Computed values

## CoAl6(221) surface (Cmcm), spin-paired calculation
r²SCAN+rVV10 results
vacuum work function: 4.33 eV

## Mn3Pt(10-13) surface (P6_3/mmc)
DFT-r2SCAN results
vacuum work function: 4.10 eV

## Ta5W4 (I4/mmm), (301) surface
DFT-r2SCAN results
vacuum work function: 4.83 eV

## SrIrIn2 (Cmcm), (170) surface
r²SCAN+rVV10 results
vacuum work function: 3.12 eV

## Nb4Cr2Si5(110) surface (Ibam), spin-paired calculation
DFT-PBEsol results
vacuum work function: 4.93 eV

## dinickel germanide (Ni2Ge) (P6_3/mmc), (11-24) surface plane, spin-paired calculation
DFT-r2SCAN results
vacuum work function: 4.80 eV

## Hf2CuSi2 (C2/m), (311) surface
DFT-r2SCAN results
vacuum work function: 4.05 eV

## Sc2PdIn8(113) surface (P4/mmm)
DFT-r2SCAN results
vacuum work function: 4.20 eV

## CsHg3Bi(112) surface (Cmcm)
r²SCAN+rVV10 results
vacuum work function: 3.37 eV

## Sr5Si7 (P-62m), (30-32) surface
r²SCAN+rVV10 results
vacuum work function: 3.11 eV

## hexagonal MnPtGa(10-13) surface
DFT-r2SCAN results
vacuum work function: 4.31 eV

## Fe8Al2Si (C2/m), (51-1) surface
DFT-r2SCAN results
vacuum work function: 4.71 eV